| Compound | Functional | Remark | Result |
|---|---|---|---|
| ScZn₁₂/Si(100) Schottky contact | r2SCAN with HSE06 band edges | this method failed its lab check | n-type Schottky barrier 0.21 eV; p-type Schottky barrier 0.91 eV |
| Hf4CuSi4 on Ge(001) | DFT (r2SCAN) | - | specific interface energy γi 0.91 J/m2 |
| Zn/c-BN(110) Schottky contact | r2SCAN with HSE06 band edges | this method failed its lab check | n-type Schottky barrier 2.06 eV; p-type Schottky barrier 3.72 eV |
| antimonene/InSe heterobilayer | r2SCAN+rVV10 | - | adhesion energy 11.35 meV/Å²; interlayer distance d 3.709 angstrom; interfacial dipole -0.078 eV |